Calculated properties

With r2SCAN, we obtain for orthorhombic ordered Hf₀.₂₅Zr₀.₇₅Si in Pmm2, #25 a DOS within ~0.2 eV of EF of 0.370 states/eV per atom.